First-principles data

When ZrO2 (polar orthorhombic, No. 29) doped with Y and Ta on 12.5% and 12.5% of the cation sites respectively (fully relaxed Zr24Y4Ta4O64 supercell, one special quasi-random structure) is calculated with r2SCAN meta-GGA, the tr(ε^S)/3 (static, relative) is 27.3, the static relative permittivity εr along the long axis a at constant strain is 22.5, the static dielectric constant along b at fixed strain is 29.7 and the static dielectric constant along the polar c axis at fixed strain is 29.7. We ran r2SCAN meta-GGA on polar orthorhombic (Pca21) HfO2 with Si on 6.25% of the cation sites, with the dopants filling adjacent cation planes in turn, normal to the polar phase's c axis (stress-free, Hf30Si2O64 cell, uniform polarization reversal through the tetragonal structure) (remark: the same calculation in r2SCAN+rVV10 missed its lab check; the tetragonal structure is distorted; real films switch at far lower fields) and found that its intrinsic coercive field from the maximum slope of the switching path, forward is 13.1 MV/cm and its Ec (intrinsic, max. path slope, backward) is 12.4 MV/cm. When the aqueous cleavage of the Ge-Si bond of Ge(OSiH3)2(SiH3)-SiH3 (a cluster model of SiGe under its native oxide) by water (direct pathway with no adduct intermediate, in pure water, 3 extra water molecules treated explicitly) is calculated with r2SCAN-D4/SMD//B3LYP-D4 (remark: this method missed its lab check; the change with temperature is unreliable; ωB97M-V's barriers for Ge and SiGe are far above those from measured etch rates), the log10 of the per-bond transition state theory rate in s⁻¹ at 80 °C in pure H2O is -10.7 and the log10 of the per-bond transition state theory rate in s⁻¹ at 160 °C in pure H2O is -8.0. We ran rev-vdW-DF2 on N_Ir in IrAl(110) (Al/Ir-terminated, site depth 0.3 Å) (N displaced from the lattice site after relaxation) and found that its perpendicular height of nitrogen measured from the outermost atoms of the clean surface is 0.01 Å, its Δr(N) relative to the lattice site is 1.32 Å, its distance from the nitrogen atom to its nearest aluminum neighbor is 1.98 Å, its distance from the nitrogen atom to its nearest iridium neighbor is 2.08 Å, its QTAIM charge of N is -1.82 e and its largest shift in a host atom's position is 0.35 Å. When Pca2₁ HfO2 with 6.25% Te on the cation sites (cell relaxed to zero stress, single Hf30Te2O64 SQS, all units switched together through Pbcm, oxygen penetrating the cation planes) is calculated with HSE06 on r2SCAN+rVV10 geometries (remark: not checked against measurements), the transition-state energy for polarization switching, relative to the initial polar state is 201.8 meV per formula unit. We ran PBE0-D3(BJ)//ωB97X-D3(BJ) on the gas-phase dissociative electron attachment e⁻ + BH(OMe) → B(OMe) + H⁻ (remark: not checked against measurements) and found that its thermochemical reaction threshold ΔE(0 K) is 1.92 eV. We ran PBE0-D3(BJ) on the gas-phase reaction Bi(vinyl)3 → Bi(vinyl)2 + vinyl (remark: not checked against measurements) and found that its bond dissociation enthalpy at 298 K is 227.5 kJ/mol and its ΔrS(298 K, 1 bar) is 184 J/(mol K). When a free-standing (111) slab, 1.13 nm thick, of AlPt (P213) (asymmetric slab of 16 atomic layers, Pt-terminated top surface cut 0.87 Å above the next Al layer, T = 300 K, transport along [10-1]) is calculated with r2SCAN meta-GGA (remark: not checked against measurements), the ballistic-limit G/W is 3.04 G₀/nm, the specific ballistic conductance Gb/A is 0.209 ×10¹⁵ S/m², the ballistic G/A as a fraction of the bulk value is 1.07 and the conductivity relative to bulk at the same constant relaxation time is 0.576. We ran PBEsol on rescaled r2SCAN geometries on a free-standing 0.61 nm thick (111) film of CoSi2 (Fm-3m) (6 atomic layers, both faces Si-terminated and cut 0.77 Å above the next Co layer, with 8.2 N atoms/nm² adsorbed in an ordered layer on the top face) (remark: not checked against measurements) and found that its surface binding energy per adsorbed N atom with respect to ½ N2 (negative if favourable, not ZPE-corrected) is 1.11 eV. We ran r2SCAN on HSE06 geometries on the C-Au pair (C_i–Au_Si) in diamond cubic Si (q = 0, S = 3/2, approximate Cs symmetry) (remark: such values missed their lab check; a state with opposed spins is lower; the ground state is unsure; not corrected for spin contamination; values under 150 MHz may be the supercell's) and found that its spin-spin contribution to the zero-field splitting D is -381 MHz and its magnitude of the zero-field splitting parameter E (spin-spin contribution only) is 71 MHz. We ran r2SCAN with HSE06 band edges on a substitutional Ru impurity at the Ge site (RuGe) in hexagonal GeO2 (atoms exchanged with reservoirs of the pure elements) (remark: not checked against measurements) and found that its formation energy ΔEf with the Fermi level at the center of the bandgap is 4.29 eV and its lowest-formation-energy charge state at midgap is 1 e. We ran HISS on the vacancy-Ti pair (VC–TiSi) in 4H-SiC (P63mc) (hk pair with h on the C sublattice and k on the Si sublattice, net magnetic moment 1 μB when the charge is -1 and 0 μB when it is -2) (remark: such values missed their lab check) and found that its emission bandwidth at 0 K for hole capture by a center of charge -2 is 0.41 eV. We ran HSE06 ΔSCF on r2SCAN geometries on an In atom (neighbours O at 2.04, 2.20, 2.21, 2.35 and 2.43 Å; H at 1.89 Å; nearest metal Zn at 3.18 Å; 1.89 Å from the defect) at an O vacancy holding one H (charge +1; as H on metal; the missing O was bonded to 3 In and 1 Zn; nearest metals Zn at 1.6 Å, In at 2.1 Å, In at 2.6 Å, Zn at 3.0 Å and In at 3.0 Å) in amorphous indium gallium zinc oxide with an atomic ratio of In:Ga:Zn = 5:1:3 (remark: not checked against measurements; a learned potential made the glass; without the cell's charged background, about 0.2 eV higher per unit of positive charge) and found that its XPS chemical shift ΔEb of the In 3d level relative to its mean in the defect-free film is 0.13 eV. We ran r2SCAN-D4//PBE0-D3(BJ) on the gas-phase reaction Si(OiPr)4 + HF → SiF(OiPr)3 + iPrOH (remark: not checked against measurements; the barrier from the reactants' complex may be much higher) and found that its single-step enthalpy barrier at 298 K from separated reactants is 40.2 kJ/mol. We ran r2SCAN ΔSCF on r2SCAN+rVV10 geometries on a surface Hf atom (bonded to 5 O, and to 2 F of the adsorbate; 0.4 Å below the adsorbate-free surface's top heavy atom) beside reacted XeF2 (split into Xe (on Hf) and 2 × F (on Hf)) on pristine (-111) facet of m-HfO2 (at a coverage of 0.76/nm²) (remark: its lab check passed, but had no case like this; other products may be lower; less sure for a transition metal in a compound) and found that its ΔBE(Hf 4f7/2) vs. the substrate peak is 0.04 eV, its initial-state term of ΔEB(Hf 4f7/2) relative to the substrate line is -0.28 eV and its Hf 4f7/2 core-level shift from the substrate line (final-state part only) is 0.32 eV. We ran CCSD(T)//ωB97X-D3(BJ) on gas-phase negative ion formation via e⁻ + InFBr → InBr⁻ + F (remark: not checked against measurements) and found that its thermochemical reaction threshold ΔE(0 K) is 2.18 eV. When the reaction MoO2Cl2 → MoO2Cl* + Cl* at a full inhibitor layer of trimethoxy(propyl)silane (bound by Si(nPr)(OMe)3 → SiC6H15O3* + ½ H2; 1.8 per nm²) on clean Pt(111) surface (1.67 nm² supercell, gas pressure 10 Pa) is calculated with transition-state theory on r2SCAN+rVV10 (remark: not checked against measurements; from a constrained structure, not a true saddle; the top may be a constrained point on the way into the layer; with estimated vibrations), the Arrhenius Ea of the reaction from the adsorbed state at 400 °C is 0.08 eV, the log10 of the attempt frequency for reaction from the adsorbed state in s⁻¹ at 400 °C is 13.1, the log10 of the rate constant from the adsorbed state in s⁻¹ at 400 °C is 12.5, the lg(k_rev/s⁻¹), T = 400 °C is 6.0 and the log10 of the forward turnover frequency in s⁻¹ at 400 °C, neglecting the reverse reaction is 3.5. When an uncharged 180° domain wall in an SnS-type monolayer of GeSe (started on a row with an upper metal, two walls per 10 cells) is calculated with DFT (PBEsol) (remark: not checked against measurements; the walls overlap; the wall may be at a saddle, and functionals differ widely), the σDW (negative if stripe domains are more stable) is 31.00 meV/Å and the max. polar off-centering between DWs divided by the monodomain value is 0.85. When a free-standing (110) film of 8 cation layers cut from polar orthorhombic (Pca21) ZrO2 (polar axis c, 2×1 cell, bare) is calculated with r2SCAN+rVV10 (remark: not checked against measurements), the interlayer spacing between cation layers 1 and 2 (numbered from the surface, averaged over both faces) is 1.324 Å, the interlayer spacing between cation layers 2 and 3 (numbered from the surface, averaged over both faces) is 2.216 Å, the interlayer spacing between cation layers 3 and 4 (numbered from the surface, averaged over both faces) is 1.510 Å and the interlayer spacing between cation layers 4 and 5 (numbered from the surface, averaged over both faces) is 2.123 Å. When gaseous HOCO (name: hydroxyformyl radical) is calculated with B2GP-PLYP-D3(BJ)//ωB97X-D3(BJ) (remark: not checked against measurements), the vertical ionisation energy (VIE) is 10.08 eV, the electron affinity (vertical) is 0.84 eV and the VDE of the anion is 1.99 eV. We ran r2SCAN+rVV10 on MoCl5 adsorbed on a full inhibitor layer of butyl(dimethylamino)dimethylsilane (bound by SiMe2(nBu)(NMe2) → SiC8H20N* + ½ H2; 2.0 per nm²), less one molecule per cell, on clean Mo(110) surface (1.54 nm² supercell) and found that its shortest distance from the molecule's Cl to the surface's Mo is 2.53 Å, its minimum adsorbate–surface Mo–Mo distance is 2.72 Å, its h(Mo) of the precursor above the uppermost heavy atom of the unperturbed layer is -2.6 Å and its net Bader charge on the adsorbed molecule is -2.17 e. We ran r2SCAN+rVV10 on single Pt atom on freestanding pristine monolayer 1T-TiS2 (adsorption site, 48-atom periodic sheet) and found that its work function of the face carrying the atom is 5.70 eV. When TiN (Fm-3m) ([100] compression with full transverse and shear relaxation) is calculated with RPBE (remark: past the first instability in r2SCAN), the compressive Cauchy stress at a compressive strain of 26% is 474.3 GPa, the compressive Cauchy stress at a compressive strain of 28% is 507.8 GPa and the compressive Cauchy stress at a compressive strain of 30% is 520.3 GPa. When an N atom (in C6H19GaN3; bonded to 2 C and Ga) of reacted Ga(NMe2)3 (turned into C6H19GaN3 (with H from the slab, on O)) on α-cristobalite SiO2(101) with 4.9 Q³ silanols/nm² (at a coverage of 0.61/nm²) is calculated with r2SCAN on r2SCAN+rVV10 geometries (remark: other products may be lower), the ground-state Bader charge of N is -1.31 e, the Bader charge on N in the core-hole state, including the charge of the hole is -1.19 e and the adsorbate's uptake of Bader electrons in response to core ionisation (overstates the charge transfer) is 0.10.